Ta2NbWCo8 (space group P3m1, no. 156), neutral V_Co (site 4 of 4), 36-atom host supercell / HSE06 / density of states within about 0.4 eV of the Fermi level: 0.451 states/eV per atom / spin polarisation near the Fermi level: 7.35 % / net spin moment of the cell: 51.44 μB / largest spin moment on one atom: 2.193 μB